Ru(0001) at a terrace loading of 6.0 Cl/nm², etch step *RuO3 + *Cl → RuO3Cl(g) (the Ru is an adatom, and takes Cl from the terrace), periodic surface cell, 1.01 nm² in area by r2SCAN+rVV10 (remark: not checked against measurements; a higher saddle may lie on the way; the product is barely a minimum; the saddle may be that of another motion) => Ea,rev (from the adsorbed products) 0.01 eV
chlorinated monoclinic HfO2(-111), with 9.2 Cl per nm², ligand transfer Cl* + Sn(acac)2 → acac* + SnCl(acac), which hands acac to a top Hf atom (originally bonded to 4 O and 3 Cl), 1.31 nm² cell by HSE06-D3(BJ)//r2SCAN+rVV10 (remark: r2SCAN+rVV10 missed its lab check on barriers; a far lower form of the product probably exists; a lower path may exist; includes the strain of a crowded layer; the saddle may be that of another motion) => Ea,rev (from the adsorbed products) 1.29 eV
threefold-coordinated Si atom with one dangling bond and three O neighbours, near the interface between SiO2 and Si0.75Ge0.25(001) strained to the Si lattice, 3.6 Å into the amorphous SiO2 from interface 2, total charge 0, reaction: Si• + HCl → Si-Cl + H by r2SCAN+rVV10 (remark: one path at one site in one model; the released atom ends up bonded, not free; an end point may not be fully relaxed; more than one step, with one saddle converged; not checked against measurements) => reverse activation energy 1.76 eV
TiO2(110) (rutile, chlorinated, terminal Cl: 2.6 nm⁻², bridging Cl: 2.6 nm⁻²), etch step *TiCl + HCl(g) → *TiCl-Cl + H (on 1 O) (HCl splitting its H-Cl bond), periodic surface cell, 1.15 nm² in area by HSE06-D3(BJ)//r2SCAN+rVV10 (remark: not checked against measurements; a higher saddle may lie on the way; includes the strain of a crowded layer; other bonds change too; sensitive to the slab's thickness; the product isn't quite the equation's; the saddle covers only a later part of the step; the saddle covers only part of the step) => reverse activation energy 0.52 eV
otherwise H-covered Si(110), reaction GeH3* + H* → GeH2* + H2(g) (elimination from an adsorbed fragment; the group's H leaves with the other site's H) at two bonded surface atoms (Ge-GeH3 and Ge-H), 1.25 nm² cell by rev-vdW-DF2//r2SCAN+rVV10 (remark: not checked against measurements; may be too high, as the path was followed without spin; the path's product lies well above the lowest) => activation energy of the reverse reaction starting from the adsorbed products 0.27 eV
AlN(0001), with NH2 on three in four of the top Al atoms and NH3 on the rest, etch step *Al + *NH2 + HCl(g) → *Al-Cl + NH3(g) (HCl turning NH2 into NH3), 1.00 nm² cell by r2SCAN+rVV10 (remark: not checked against measurements; a higher saddle may lie on the way; a lower path may exist; the polar slab has an unscreened field; the saddle covers only a later part of the step; the saddle covers only part of the step; the saddle may be that of another motion) => reverse barrier height measured from the adsorbed product state 1.38 eV
clean α-Al2O3(0001) surface, etch step (*F)2(*O)3AlF → the surface without it + AlF3(g) (AlF3 leaving; once the site has reacted with 3 HF), periodic surface cell, 1.37 nm² in area by rev-vdW-DF2//r2SCAN+rVV10 (remark: not checked against measurements; it's only for a move to another site; other bonds change too; the saddle may be that of another motion) => Ea,rev (from the adsorbed products) 2.37 eV, overall barrier including desorption (largest rise from any state to a later one) 5.51 eV
NH2/OH/NH-terminated a-Si2N2O (1.7, 3.4 and 3.4 groups/nm², respectively), etch step (*NH)2(*O)Si(OH) + HF(g) → (*NH)2SiF(OH) + *OH (HF breaking the Si-O back bond, with a neighbouring group of the surface as the proton's relay), cleavage of the 1.66 Å bond of the Si initially coordinated by O at 1.62 and 1.66 Å and N at 1.70 and 1.73 Å, cell area 1.18 nm² by rev-vdW-DF2//r2SCAN+rVV10 (remark: r2SCAN+rVV10 missed its lab check on barriers; a higher saddle may lie on the way; its edge-sharing tetrahedra may be unusually reactive; one patch of a glass that a learned potential made; one site of one small amorphous model; the saddle covers only a later part of the step; the saddle covers only part of the step; the surface is metastable, as it has a lower form) => reverse activation energy 1.94 eV
•Ge≡O3 defect near the GeO2/Ge(001) interface, 3.7 Å into the amorphous GeO2 from interface 2, total charge 0, reaction: Ge-H + H2O → Ge-OH + H2 by r2SCAN+rVV10 (remark: one path at one site in one model; the products have a lower arrangement; not checked against measurements) => reverse activation energy 1.61 eV, reaction energy, ΔE 0.56 eV
α-cristobalite SiO2(101) at a single-silanol coverage of 4.9 groups/nm², etch step (*O)3Si(SH) + HCl(g) → (*O)3SiCl + H2S(g) (HCl replacing SH), simulation box with 1.63 nm² in-plane area by HSE06-D3(BJ)//r2SCAN+rVV10 with a ωB97M-V cluster correction (remark: r2SCAN+rVV10 missed its lab check on barriers; a higher saddle may lie on the way; a lower path may exist; the saddle covers only a later part of the step; the saddle covers only part of the step) => reverse barrier height measured from the adsorbed product state 1.65 eV
a Si dangling bond (backed by three Si) near the interface of HfO2/SiO2 on Si(001), 0.4 Å into the Si from interface 1, the upper (001) face of Si against SiO2, total charge +1, reaction: Si-H + H on an anion → bare Si + H2 by HSE06 (remark: one path at one site in one model; the products have a lower arrangement; this method missed its lab check) => reverse activation energy 0.79 eV
otherwise H-covered Ge(001) with a (2×1) reconstruction, reaction SiH3* + H* → SiH2* + H2(g) (elimination from an adsorbed fragment; the group's H leaves with the other site's H) at neighbouring atoms of two dimers in one row (Ge-SiH3 and Ge-H), slab model with a 2.56 nm² lateral cell by HSE06-D3(BJ)//r2SCAN+rVV10 with a ωB97M-V cluster correction (remark: not checked against measurements; may be too high, as the path was followed without spin; the path's product lies well above the lowest) => activation energy of the reverse reaction starting from the adsorbed products 0.38 eV
oxygen vacancy near the a-HfO2/a-InGaZn4O7 interface, 0.6 Å into the amorphous InGaZn4O7 from interface 1, total charge 0, reaction: the O vacancy + H2 → 2 H on its cations by r2SCAN (remark: one path at one site in one model; the H2 is bound to the site; the products have a lower arrangement; not checked against measurements) => reverse activation energy 1.36 eV
threefold-coordinated N with a dangling bond (bonded to three Ga) near SiO$_{2}$/GaN interfaces on polar GaN faces, 0.8 Å into the GaN from interface 2, the N face, (000-1), of GaN against SiO2, total charge 0, reaction: N• + H2 → N-H + H by HISS (remark: one path at one site in one model; not checked against measurements) => reverse activation energy 0.86 eV
H-terminated Si(100)-(2×1), one H per dimer atom, etch step (*Ge)(*Si)(*SiH)SiF + HF(g) + H2O(g) → (*Ge)(*SiH)SiF2 + *SiH + H2O(g) (HF breaking the Si-Si back bond, with H2O as the proton's relay; Ge in place of one of the site's Si neighbours), periodic surface cell, 1.18 nm² in area by rev-vdW-DF2//r2SCAN+rVV10 (remark: r2SCAN+rVV10 missed its lab check on barriers; a higher saddle may lie on the way; the saddle covers only a later part of the step; the saddle covers only part of the step) => Ea,rev (from the adsorbed products) 1.45 eV
O vacancy near the interface of amorphous Al2O3 on the (001) surface of bixbyite In2O3, 5.1 Å into the amorphous Al2O3 from interface 2, total charge +1, reaction: H in the O vacancy → the vacancy + H on a nearby anion by r2SCAN (remark: one path at one site in one model; an end point may not be fully relaxed; the end is hardly a minimum; the products have a lower arrangement; not checked against measurements) => reverse activation energy 0.02 eV, reaction energy, ΔE 2.62 eV
a regular O atom near the interface of amorphous Al2O3 on β-Ga2O3(-201), 3.4 Å into the amorphous Al2O3 from interface 2, total charge +1, reaction: O-H → H on another O, sought towards the channel's middle by HSE06 (remark: one path at one site in one model; the products have a lower arrangement; not checked against measurements) => reverse activation energy 0.37 eV, reaction energy, ΔE 0.20 eV
Rh(111) at a terrace loading of 1.0 Br/nm², etch step *RhBr2 + *Br → RhBr3(g) (the Rh is an adatom, and takes Br from the terrace), periodic surface cell, 0.99 nm² in area by RPBE//r2SCAN+rVV10 (remark: not checked against measurements; a higher saddle may lie on the way; its electronic state is in doubt; r2SCAN+rVV10's magnetism here may be an artefact; the product is barely a minimum) => Ea,rev (from the adsorbed products) 0.04 eV
(0001) surface of β-Si3N4 terminated by OH (6.0 nm⁻²) and NH (6.0 nm⁻²), etch step (*N)2(*NH)SiF + H2O(g) → (*N)(*NH)SiF(OH) + *NH (H2O breaking the Si-N back bond (to *N)), simulation box with 1.50 nm² in-plane area by rev-vdW-DF2//r2SCAN+rVV10 (remark: r2SCAN+rVV10 missed its lab check on barriers; a higher saddle may lie on the way; the saddle covers only a later part of the step; the saddle covers only part of the step; the saddle may be that of another motion; the surface is metastable, as it has a lower form) => reverse activation energy 0.66 eV
Si dangling bond (three C back bonds) near the interface of SiO2 with the polar faces of 4H-SiC, 0.8 Å into the 4H-SiC from interface 1, the Si face, (0001), of 4H-SiC against SiO2, total charge 0, reaction: Si• + HCl → Si-Cl + H by RPBE (remark: one path at one site in one model; the released atom ends up bonded, not free; not checked against measurements) => reverse activation energy 2.07 eV
an O vacancy near the interface of amorphous SiO2 on amorphous InGaZnO4, 0.3 Å into the amorphous SiO2 from interface 1, total charge +2, reaction: H in the O vacancy + H on a nearby anion → the vacancy + H2 by HSE06 (remark: one path at one site in one model; the H2 is bound to the site; the end is hardly a minimum; not checked against measurements) => reverse activation energy 0.00 eV, reaction energy, ΔE 1.95 eV
Co(0001) at a terrace loading of 7.1 Cl/nm², etch step *CoCl + *Cl → CoCl2(g) (the Co is an adatom, and takes Cl from the terrace), periodic surface cell, 0.84 nm² in area by r2SCAN+rVV10 (remark: not checked against measurements; the product is barely a minimum) => Ea,rev (from the adsorbed products) 0.00 eV
undercoordinated N atom with a dangling bond and back bonds to two Ga and one Al near the interface between Al2O3 and (0001) Al0.25Ga0.75N, 1.1 Å into the Al0.25Ga0.75N from interface 2, the N face, (000-1), of Al0.25Ga0.75N against Al2O3, total charge 0, reaction: N• + H2 → N-H + H by HSE06 (remark: one path at one site in one model; a doubtful saddle; no saddle lies above both ends; not checked against measurements) => reverse activation energy 0.61 eV
intact Zn–O bond near the amorphous Al2O3/amorphous InGa3Zn2O8 interface, 0.5 Å into the amorphous InGa3Zn2O8 from interface 2, total charge 0, reaction: Zn-O + H2 → Zn-H + H-O by r2SCAN (remark: one path at one site in one model; the H2 is bound to the site; not checked against measurements) => reverse activation energy 0.16 eV
DB_As (back bonds to 2 Ga + 1 Al) near the Al2O3/GaAs interface on the As-terminated (001) face of GaAs, 1.0 Å into the GaAs from interface 2, the lower As-terminated (001) face of GaAs against Al2O3, total charge 0, reaction: As• + H2O → As-OH + H by HSE06 (remark: one path at one site in one model; the released atom ends up bonded, not free; an end point may not be fully relaxed; the end is hardly a minimum; more than one step, with one saddle converged; the products have a lower arrangement; not checked against measurements) => reverse activation energy 0.03 eV
clean wurtzite ZnO(10-10) surface, etch step PF3(g) → F (on 2 Zn) + PF2 (on 1 O and 1 Zn) (PF3 breaking its P-F bond), simulation box with 1.34 nm² in-plane area by r2SCAN+rVV10 (remark: not checked against measurements; the path starts from an adduct; the saddle covers only a later part of the step; the saddle covers only part of the step) => reverse activation energy 0.05 eV
V_O near the interface of amorphous HfO2 deposited on monolayer WS2, 2.1 Å into the amorphous HfO2 from interface 1, total charge +1, reaction: H in the O vacancy → the vacancy + H on a nearby anion by HSE06+D3(BJ) (remark: one path at one site in one model; the products have a lower arrangement; not checked against measurements) => reverse activation energy 0.30 eV, reaction energy, ΔE 2.27 eV
a Si dangling bond (backed by three Si) near the interface of Al2O3 on Si(001), 0.9 Å into the Si from interface 1, the upper (001) face of Si against Al2O3, total charge 0, reaction: Si• + H2O → Si-OH + H by r2SCAN+rVV10 (remark: one path at one site in one model; the bonds that change differ from those named; the released atom ends up bonded, not free; not checked against measurements) => reverse activation energy 1.96 eV
three-coordinated Si dangling-bond site (all three neighbours O) near the interface of SiO2 on a Si(001) substrate, interface model 4, 3.3 Å into the amorphous SiO2 from interface 1, total charge 0, reaction: Si• + H2 → Si-H + H by RPBE (remark: one path at one site in one model; the products have a lower arrangement; the same calculation in HSE06 missed its lab check) => reverse activation energy 0.18 eV, reaction energy, ΔE 0.44 eV
NiAl(110) with 6.5 Cl per square nanometre adsorbed on its terrace, etch step *NiCl + *Cl → NiCl2(g) (the Ni is an adatom, and takes Cl from the terrace), periodic surface cell, 0.92 nm² in area by rev-vdW-DF2//r2SCAN+rVV10 (remark: not checked against measurements; a structure isn't fully relaxed) => Ea,rev (from the adsorbed products) 0.11 eV
H-covered 4H-SiC(0001) with one adatom bound to each topmost Si, etch step (*C)2SiF2 + HF(g) + H2O(g) → (*C)SiF3 + *CH + H2O(g) (HF breaking the Si-C back bond, with H2O as the proton's relay; once the site has reacted with 1 HF), simulation box with 0.98 nm² in-plane area by rev-vdW-DF2//r2SCAN+rVV10 (remark: r2SCAN+rVV10 missed its lab check on barriers; on the hexagonally stacked one of this polytype's two terraces; other bonds change too) => reverse barrier height measured from the adsorbed product state 2.52 eV
regular O atom near the a-HfO2/a-InGa3Zn2O8 interface, 1.4 Å into the amorphous InGa3Zn2O8 from interface 1, total charge +1, reaction: O-H → H on another O, sought towards the channel's middle by HSE06 (remark: one path at one site in one model; the products have a lower arrangement; not checked against measurements) => reverse activation energy 0.18 eV, reaction energy, ΔE -0.05 eV